{"formula": "Mg4SrS2O3", "sg": "Cm, #8", "xc": "LDA", "remark": "doubtful: it includes the strain energy of another functional's geometry", "enthalpy of mixing ΔH_mix from the C2/m end members SrMg4S5 and SrMg4O5 [meV/atom]": 119.0}
{"formula": "2H-AlN", "case": "uniaxial strain ε = -2% along [0001]", "xc": "DD-r2SCANH", "calculated Eg [eV]": 6.53, "experiment": "unstrained AlN (adamantine, P63mc): band gap = 6.2 eV (300 K)"}
{"formula": "Ga3AlPAs3", "sg": "Pmm2", "case": "+1% biaxial strain in the (001) plane", "xc": "PBEsol", "lowest optical phonon frequency at Γ (imaginary shown as negative) [1/cm]": 72.15}
{"formula": "Y2Ga2AlN5", "sg": "R-3m", "xc": "HSE06", "remark": "without LO-TO splitting", "highest-frequency Γ mode without LO–TO splitting [1/cm]": 698}
{"formula": "TiSi2-type Al2Ru", "case": "uniaxial strain ε = +0.75% along [010]", "xc": "LDA", "remark": "without LO-TO splitting", "highest-frequency Γ mode without LO–TO splitting [1/cm]": 476}
{"formula": "TlK2Cl3", "sg": "Immm, #71", "xc": "RS-DDH", "calculated minimum direct band gap [eV]": 6.368}
{"formula": "Pb2AlTaO6", "sg": "Fm-3m", "case": "at 1.5 GPa", "xc": "PBEsol", "average volume per atom [Å³ per atom]": 11.9}
{"formula": "GaY4Si3", "sg": "Cm, #8", "xc": "HSE06", "average volume per atom [Å³ per atom]": 22.2}